Calculated properties

* TiCrN2 (P-6m2), at 4 GPa: r²SCAN mean Fermi velocity 2.173 10⁵ m/s, spin polarisation near the Fermi level 35.90 %
* lanthanum aluminum oxide La<sub>5</sub>AlO<sub>9</sub> (R3, no. 146): rSCAN hole mass (harmonic mean over directions) 4.870 m_e
* manganese gold nickel germanide MnAuNiGe (F-43m, no. 216): LDA net moment 0.98 μB/atom
* SiGe (Cm), +1.5% shear strain between [010] and [001]: PBE mean distance to the nearest neighbour 2.405 Å, shortest distance from Si to its first shell of neighbours 2.364 Å, longest distance from Si to its first shell of neighbours 2.438 Å